Calculated properties

TiW [Cmmm] by PBE+rVV10L (remark: doubtful: it includes the strain energy of another functional's geometry) => energy of formation 0.0 eV/atom
ZrTi3O8 [Cm] by PBEsol => energy of formation -3.2 eV/atom
AlIn2Ga3Sb6 [P31m] by optB88-vdW (remark: doubtful: it includes the strain energy of another functional's geometry) => energy of formation -0.1 eV/atom
rhombohedral ZnBi₂Se₄ [R3̄m, no. 166], two-dimensional crystal, 1 layer by PBE+D3(BJ) => energy of formation -0.4 eV/atom
tetragonal Na₂CdSnTe₄ [I4̄2m, no. 121] by PBEsol => energy of formation -0.5 eV/atom
In3Se2S [Cm] by PET-MAD-S 1.6+D3(BJ) (machine-learned potential) => energy of formation -0.7 eV/atom
monoclinic Sc₂InGaSi₄O₁₄ [C2, no. 5] by PBEsol => energy of formation -2.8 eV/atom
NaHS [P21/m] by PBEsol => energy of formation -0.7 eV/atom; vs expt.: NaHS (trigonal, R-3m): formation enthalpy -236 kJ/mol (298 K)
trigonal CoNiCu [P3m1, no. 156] by PET-OMat-S (machine-learned potential) => energy of formation 0.1 eV/atom
monoclinic BiSbSeTe₂ [C2/m, no. 12] by PET-OMat-S+D3(BJ) (machine-learned potential) => energy of formation -0.3 eV/atom
RuRh2Al3 [P-3m1] by SCAN (remark: doubtful: it includes the strain energy of another functional's geometry) => energy of formation -1.2 eV/atom
orthorhombic SnPbGe₂ [Pmn2₁, no. 31] by SevenNet-l3i5 (machine-learned potential) => energy of formation 0.1 eV/atom